harmonic transition-state theory on rev-vdW-DF2 gives the reaction Mo(cyclo[C(CHCH3)CHCHCHCH])(EtCp)* → Mo(EtCp)* + cyclo[C(CHCH3)CHCHCHCH]* on Mo(110) (remark: this method missed its lab check on barriers) a log10 of the forward rate constant in s⁻¹ at 200 °C of 7.5, a log10 of the forward rate constant in s⁻¹ at 300 °C of 8.5, a log10 of the forward rate constant in s⁻¹ at 400 °C of 9.3 and a log10 kb (s⁻¹ per site, unit coverages) at 300 °C of 7.2.
harmonic transition-state theory on optB88-vdW//rev-vdW-DF2 predicts that CH3N* → CH3* + N* on the Si/Ti-terminated C54-TiSi2(131) surface (lattice parameters a < b < c) (remark: the same calculation in rev-vdW-DF2 missed its lab check on barriers) has a log10 of the forward rate constant in s⁻¹ at 200 °C of -1.5, a log10 of the forward rate constant in s⁻¹ at 300 °C of 1.1, a log10 of the forward rate constant in s⁻¹ at 400 °C of 3.0 and a log10 kb (s⁻¹ per site, unit coverages) at 300 °C of -1.5.
harmonic transition-state theory on rev-vdW-DF2 predicts that the reaction Ru(EtCp)2* + O* → Ru(EtCp)* + cyclo[C(CH2CH3)(O)CHCHCHCH]* on Ru(0001) precovered with 5.0 O per nm² (1.59 nm² cell) (remark: this method missed its lab check on clean surfaces' barriers; DFT didn't follow the whole path; may be too fast, as any rise to the separated fragments isn't counted) has a log10 k_fwd (s⁻¹ per site, unit coverages) at 200 °C of -10.7, a log10 k_fwd (s⁻¹ per site, unit coverages) at 300 °C of -6.6 and a log10 k_fwd (s⁻¹ per site, unit coverages) at 400 °C of -3.8.
harmonic transition-state theory on r2SCAN+rVV10//rev-vdW-DF2 gives the formation of IrF* and HF* from IrF2* and H* on the Si-terminated (011) facet of IrSi (unit cell with b < a < c) (remark: the same calculation in rev-vdW-DF2 missed its lab check on barriers; an earlier saddle may be higher) a log10 k_fwd (s⁻¹ per site, unit coverages) at 200 °C of 9.5, a log10 k_fwd (s⁻¹ per site, unit coverages) at 300 °C of 10.0, a log10 k_fwd (s⁻¹ per site, unit coverages) at 400 °C of 10.4 and a log10 kb (s⁻¹ per site, unit coverages) at 300 °C of 9.2.
harmonic transition-state theory on optB88-vdW//rev-vdW-DF2 predicts that CH3NC(CH3)O* + O* → CH3C(O)NCH2* + OH* on Ir(111) (remark: the same calculation in rev-vdW-DF2 missed its lab check on barriers) has a log10 k_fwd (s⁻¹ per site, unit coverages) at 200 °C of -3.5, a log10 k_fwd (s⁻¹ per site, unit coverages) at 300 °C of -0.8, a log10 k_fwd (s⁻¹ per site, unit coverages) at 400 °C of 1.2 and a log10 kb (s⁻¹ per site, unit coverages) at 300 °C of 2.0.
harmonic transition-state theory on optB88-vdW//rev-vdW-DF2 predicts that the reaction HCl* → Cl* + H* on Mo/Si-terminated tetragonal MoSi2(110) (remark: the same calculation in rev-vdW-DF2 missed its lab check on barriers; the saddle is mainly another motion than the bond's breaking) has a log10 of the forward rate constant in s⁻¹ at 200 °C of 12.8, a log10 of the forward rate constant in s⁻¹ at 300 °C of 12.8, a log10 of the forward rate constant in s⁻¹ at 400 °C of 12.9, a log10 kb (s⁻¹ per site, unit coverages) at 300 °C of 1.9 and a log10 of the reactive sticking probability at 300 °C of 0.0.
harmonic transition-state theory on rev-vdW-DF2 predicts that the reaction CH2C(CH2)NC(CH2)N* → CH2C(CH2)N* + CH2CN* on Ni-terminated δ-Ni2Si(100) (axes b < a < c) (remark: this method missed its lab check on barriers) has a log10 of the forward rate constant in s⁻¹ at 200 °C of 3.2, a log10 of the forward rate constant in s⁻¹ at 300 °C of 5.1, a log10 of the forward rate constant in s⁻¹ at 400 °C of 6.4 and a log10 kb (s⁻¹ per site, unit coverages) at 300 °C of -1.1.
harmonic transition-state theory on r2SCAN+rVV10//rev-vdW-DF2 predicts that the reaction Ti(N(CH3)2)2* → Ti(N(CH3)2)* + N(CH3)2* on N/Ti-terminated TiN(100) (remark: the same calculation in rev-vdW-DF2 missed its lab check on barriers) has a log10 of the forward rate constant in s⁻¹ at 200 °C of -9.2, a log10 of the forward rate constant in s⁻¹ at 300 °C of -5.4, a log10 of the forward rate constant in s⁻¹ at 400 °C of -2.7 and a log10 kb (s⁻¹ per site, unit coverages) at 300 °C of 7.8.
harmonic transition-state theory on r2SCAN+rVV10//rev-vdW-DF2 gives CH3NHC* dissociation to CH3NC* + H* at the (0001) surface of cobalt (remark: the same calculation in rev-vdW-DF2 missed its lab check on barriers) a log10 of the forward rate constant in s⁻¹ at 200 °C of 2.1, a log10 of the forward rate constant in s⁻¹ at 300 °C of 3.9, a log10 of the forward rate constant in s⁻¹ at 400 °C of 5.2 and a log10 kb (s⁻¹ per site, unit coverages) at 300 °C of 1.9.
harmonic transition-state theory on RPBE//rev-vdW-DF2 predicts that the reaction Rh(C2H4)(acac)* → Rh(acac)* + C2H4* on Rh(211) (acac: acetylacetonate) has a log10 of the forward rate constant in s⁻¹ at 200 °C of 6.8, a log10 of the forward rate constant in s⁻¹ at 300 °C of 7.8, a log10 of the forward rate constant in s⁻¹ at 400 °C of 8.4 and a log10 kb (s⁻¹ per site, unit coverages) at 300 °C of 2.3.
harmonic transition-state theory on r2SCAN+rVV10//rev-vdW-DF2 gives the reaction TaI* + H* → Ta* + HI* on N-terminated ε-TaN(10-11) (remark: the same calculation in rev-vdW-DF2 missed its lab check on barriers; no saddle, and the path may rise further) a log10 k_fwd (s⁻¹ per site, unit coverages) at 200 °C of -25.2, a log10 k_fwd (s⁻¹ per site, unit coverages) at 300 °C of -18.3, a log10 k_fwd (s⁻¹ per site, unit coverages) at 400 °C of -13.4 and a log10 kb (s⁻¹ per site, unit coverages) at 300 °C of 7.4.
harmonic transition-state theory on rev-vdW-DF2 predicts that Al(C2H5)F(ads) → Al(C2H5)(ads) + F(ads) on CoAl(110) with mixed Al/Co termination (remark: this method missed its lab check on barriers) has a log10 of the forward rate constant in s⁻¹ at 200 °C of 6.4, a log10 of the forward rate constant in s⁻¹ at 300 °C of 7.5, a log10 of the forward rate constant in s⁻¹ at 400 °C of 8.3 and a log10 kb (s⁻¹ per site, unit coverages) at 300 °C of 12.2.
harmonic transition-state theory on rev-vdW-DF2 predicts that the reaction SiH2OC(CH3)(CHC(CH3)(O))* → SiHOC(CH3)(CHC(CH3)(O))* + H* on Si-terminated CoSi2(111) (remark: this method missed its lab check on barriers; no saddle, as the path falls straight to the products) has a log10 of the forward rate constant in s⁻¹ at 200 °C of 12.5, a log10 of the forward rate constant in s⁻¹ at 300 °C of 12.6, a log10 of the forward rate constant in s⁻¹ at 400 °C of 12.7 and a log10 kb (s⁻¹ per site, unit coverages) at 300 °C of 9.3.
harmonic transition-state theory on optB88-vdW//rev-vdW-DF2 predicts that CH3CH(CH3)CH3(ads) → CH3CH(CH2)CH3(ads) + H(ads) on NiAl(110) with mixed Al/Ni termination (remark: the same calculation in rev-vdW-DF2 missed its lab check on barriers) has a log10 of the forward rate constant in s⁻¹ at 200 °C of -2.3, a log10 of the forward rate constant in s⁻¹ at 300 °C of 0.2, a log10 of the forward rate constant in s⁻¹ at 400 °C of 2.0, a log10 kb (s⁻¹ per site, unit coverages) at 300 °C of 7.1 and a log10 of the reactive sticking probability at 300 °C of -11.3.
harmonic transition-state theory on rev-vdW-DF2 gives the reaction CH3CHC* → CH2CHC* + H* on Si-terminated ZrSi2(021) (axes c < a < b) (remark: this method missed its lab check on barriers) a log10 of the forward rate constant in s⁻¹ at 200 °C of 2.9, a log10 of the forward rate constant in s⁻¹ at 300 °C of 4.5, a log10 of the forward rate constant in s⁻¹ at 400 °C of 5.7 and a log10 kb (s⁻¹ per site, unit coverages) at 300 °C of 1.2.
harmonic transition-state theory on rev-vdW-DF2 gives the reaction H2* + O* → OH* + H* on Si-terminated Mo3Si(110) (remark: this method missed its lab check on barriers) a log10 k_fwd (s⁻¹ per site, unit coverages) at 200 °C of 7.7, a log10 k_fwd (s⁻¹ per site, unit coverages) at 300 °C of 8.6, a log10 k_fwd (s⁻¹ per site, unit coverages) at 400 °C of 9.2 and a log10 kb (s⁻¹ per site, unit coverages) at 300 °C of 9.9.
harmonic transition-state theory on optB88-vdW//rev-vdW-DF2 predicts that Al–Cl bond scission in Al(Me-amd)Cl2* yielding Al(Me-amd)Cl* + Cl* on the Al/Ir termination of IrAl(110) (Me-amd: N,N'-dimethylacetamidinate) (remark: the same calculation in rev-vdW-DF2 missed its lab check on barriers) has a log10 of the forward rate constant in s⁻¹ at 200 °C of 9.6, a log10 of the forward rate constant in s⁻¹ at 300 °C of 10.3, a log10 of the forward rate constant in s⁻¹ at 400 °C of 10.8, a log10 kb (s⁻¹ per site, unit coverages) at 300 °C of 11.6 and a log10 of the reactive sticking probability at 300 °C of 0.0.
harmonic transition-state theory on r2SCAN+rVV10//rev-vdW-DF2 predicts that the reaction CF3C(O)2CHC(CF3)O* → CHC(CF3)O* + CF3C(O)O* on Cu(111) (remark: the same calculation in rev-vdW-DF2 missed its lab check on barriers) has a log10 of the forward rate constant in s⁻¹ at 200 °C of 6.2, a log10 of the forward rate constant in s⁻¹ at 300 °C of 7.4, a log10 of the forward rate constant in s⁻¹ at 400 °C of 8.3 and a log10 kb (s⁻¹ per site, unit coverages) at 300 °C of 3.3.
harmonic transition-state theory on rev-vdW-DF2 gives H loss from adsorbed Mo(NH2)F6 to give Mo(NH)F6* and H* on β-Mo2N(001) with Mo/N termination (remark: this method missed its lab check on barriers) a log10 of the forward rate constant in s⁻¹ at 200 °C of 1.9, a log10 of the forward rate constant in s⁻¹ at 300 °C of 3.9, a log10 of the forward rate constant in s⁻¹ at 400 °C of 5.3 and a log10 kb (s⁻¹ per site, unit coverages) at 300 °C of 4.7.
harmonic transition-state theory on rev-vdW-DF2 gives the reaction Ti(CH3CH(CH2)CH3)Cl3* + H* → TiCl3* + CH3CH(CH3)CH3* on Al-terminated γ-TiAl(110) (remark: this method missed its lab check on barriers; a much lower path may exist) a log10 k_fwd (s⁻¹ per site, unit coverages) at 200 °C of -0.1, a log10 k_fwd (s⁻¹ per site, unit coverages) at 300 °C of 2.3, a log10 k_fwd (s⁻¹ per site, unit coverages) at 400 °C of 4.1 and a log10 kb (s⁻¹ per site, unit coverages) at 300 °C of 1.7.
harmonic transition-state theory on r2SCAN+rVV10//rev-vdW-DF2 gives the reaction cyclo[CH(Si)CHCHCHCH]* → (Cp)* + Si* on Si-terminated PtSi(011) (axes b < a < c) (remark: the same calculation in rev-vdW-DF2 missed its lab check on barriers) a log10 of the forward rate constant in s⁻¹ at 200 °C of 5.3, a log10 of the forward rate constant in s⁻¹ at 300 °C of 6.9, a log10 of the forward rate constant in s⁻¹ at 400 °C of 8.0 and a log10 kb (s⁻¹ per site, unit coverages) at 300 °C of 7.7.
harmonic transition-state theory on RPBE//rev-vdW-DF2 gives the reaction SiHI* → SiI* + H* on Ru/Si-terminated CsCl-type RuSi(110) a log10 of the forward rate constant in s⁻¹ at 200 °C of 10.5, a log10 of the forward rate constant in s⁻¹ at 300 °C of 11.0, a log10 of the forward rate constant in s⁻¹ at 400 °C of 11.3 and a log10 kb (s⁻¹ per site, unit coverages) at 300 °C of 10.2.
harmonic transition-state theory on rev-vdW-DF2 gives Al(acac)Cl2* → Al(acac)Cl* + Cl* on the Al/Rh-terminated RhAl(110) surface (acac: acetylacetonate) (remark: this method missed its lab check on barriers) a log10 of the forward rate constant in s⁻¹ at 200 °C of 8.6, a log10 of the forward rate constant in s⁻¹ at 300 °C of 9.3, a log10 of the forward rate constant in s⁻¹ at 400 °C of 9.8, a log10 kb (s⁻¹ per site, unit coverages) at 300 °C of 6.6 and a log10 of the reactive sticking probability at 300 °C of 0.0.